DFT results

[PBE] Ag2PdPbO4 (#119), at 3 GPa: N(E) within ~0.2 eV of EF = 0.460 states/eV per atom
[PBEsol] LaB6 (Pm-3m), on the lattice of EuB6 (remark: without LO-TO splitting): maximum zone-center phonon frequency (no LO-TO splitting) = 1291 cm-1; vs measured: unstrained LaB6 (Pm-3m): highest zone-centre phonon 1258 cm⁻¹ (single crystal, A1g mode, highest of the Raman-active modes, Raman scattering)
[LDA] Pb3ZrHf2O9 (#123), at 2.5 GPa: V/N = 13.5 Å^3/atom
[rigid-ion Morse (force field)] Mg2TiSnO6 (#146), (10-10) plane strained biaxially by -3.6%: V/N = 10.5 Å^3/atom